Simulation summary

Crystal & Space group & Case & Theory & Nearest-neighbour Re–N distance, charge state +4 [angstrom] & Re displacement from the ideal lattice site, charge state +4 [angstrom] & Nearest-neighbour Re–N distance, charge state +3 [angstrom] & Re displacement from the ideal lattice site, charge state +3 [angstrom] & Nearest-neighbour Re–N distance, charge state +2 [angstrom] & Re displacement from the ideal lattice site, charge state +2 [angstrom] \\
\hline
YAl3N4 & #8 & Re substitutional on Al, ordered alloy, Wyckoff position 2a, coordinated by 4 N at an average distance of 1.96 Å & r2SCAN meta-GGA & 1.81 & 0.08 & 1.83 & 0.08 & 1.85 & 0.10 \\